crystal & system & method & remark & ferroelectric modulation of the electron barrier height (polarisation away from minus towards the electrode) [eV] \\
\hline
ferroelectric t-PbTiO$_{3}$(001) (P4mm) between (001)-oriented platinum plates with no voltage across them & 17 cation planes thick, ending in TiO2, fcc Pt strained to fit the film, abrupt single-domain model, with Nb in place of all the outermost cations at its top interface, at the top electrode & RPBE on r2SCAN+rVV10 geometries & the same calculation in r2SCAN+rVV10 missed its lab check; includes any change in the interface's bonding & -0.29 \\
orthorhombic (Pca2_1) Hf$_{0.5}$Zr$_{0.5}$O$_{2}$(001) ferroelectric capacitor with O-terminated IrO$_{2}$(100) electrodes at zero bias & 8 cation planes thick, ordered alloy, rutile IrO2 strained to fit the film, abrupt single-domain model, polarization counted from cubic fluorite & LDA on r2SCAN+rVV10 geometries & the same calculation in r2SCAN+rVV10 missed its lab check; includes any change in the interface's bonding & 1.62 \\
ZrB$_{2}$(0001)/w-Al$_{0.67}$Sc$_{0.33}$N(0001)/ZrB$_{2}$(0001) junction in short circuit with Zr termination of both electrodes & 8 cation layers thick, ordered alloy with zigzag minority-cation chains, AlB$_{2}$-type ZrB$_{2}$ strained to match the film, abrupt interfaces, single domain & PBEsol on r2SCAN+rVV10 geometries & the same calculation in r2SCAN+rVV10 missed its lab check; carriers spilled into the film in r2SCAN+rVV10, so barriers and fields reflect a pinned band edge, not the interface; includes any change in the interface's bonding & -1.33 \\
a shorted capacitor of polar (Pca21) HfO2 (001) between Re(0001) electrodes & 8 cation planes thick, hcp Re strained to fit the film, abrupt single-domain model, polarization counted from cubic fluorite & RPBE on r2SCAN+rVV10 geometries & the same calculation in r2SCAN+rVV10 missed its lab check; the electrode is strained by up to 5.3%; includes any change in the interface's bonding & -1.00 \\